| crystal | method | remark | distance to the nearest Pt atom (at the easiest hop's saddle) [Å] | height above the clean surface's outermost atom (at the easiest hop's saddle) [Å] | Bader charge (at the easiest hop's saddle) [e] | magnitude of its Hirshfeld spin moment (at the easiest hop's saddle) [μB] |
|---|---|---|---|---|---|---|
| lone Al adatom on 1.5% biaxially compressed Pt(111) | r2SCAN+rVV10 | the program warned about an electronic state | 2.34 | 1.84 | 1.43 | 0.00 |